Simulation summary

Task: estimate the HSE06 + spin-orbit coupling result for holes in the valence band of SnCuSbSe₃ (P2₁/m, no. 11).
Answer: thermopower S with 1e+18 carriers/cm³ at 900 K 80 μV/K, thermopower S with 1e+19 carriers/cm³ at 900 K 370 μV/K, thermopower S with 1e+20 carriers/cm³ at 900 K 254 μV/K and thermopower S with 1e+21 carriers/cm³ at 900 K 98 μV/K

Task: estimate the r2SCAN + spin-orbit coupling result for conduction-band electrons in AlKSi₃O₈ (P1̄, no. 2).
Answer: thermopower S with 1e+18 carriers/cm³ at 900 K -548 μV/K, thermopower S with 1e+19 carriers/cm³ at 900 K -352 μV/K and thermopower S with 1e+20 carriers/cm³ at 900 K -167 μV/K